Ti5FeNi4 [No. 123]; r2SCAN; single-crystal elastic constant C11 214 GPa; single-crystal elastic constant C12 102 GPa; single-crystal elastic constant C13 124 GPa; single-crystal elastic constant C33 224 GPa; single-crystal elastic constant C44 48.8 GPa; single-crystal elastic constant C66 60.1 GPa